DFT results

BrClK4P2Pb2 (Immm, #71) / r²SCAN (remark: doubtful: the cell and its end members may not have kept one structure) / mixing enthalpy with respect to Cmmm K2PbPCl and Cmmm K2PbPBr: -2.000 meV/atom